At the r²SCAN level, Zr4CS5 (space group C2/m) shows a shear modulus of 56.9 GPa, a Young's modulus (Y) of 138 GPa, a lateral contraction ratio ν of 0.22, a mass density of 4.58 g/cc, a bulk modulus B of 79.4 GPa and a universal anisotropy factor AU of 0.47.
At the r²SCAN level, YIrSn2 (space group Cmcm) shows a shear modulus of 36.6 GPa, a Young's modulus (Y) of 98.5 GPa, a lateral contraction ratio ν of 0.35, a mass density of 9.85 g/cc, a bulk modulus B of 104 GPa and a universal anisotropy factor AU of 1.4.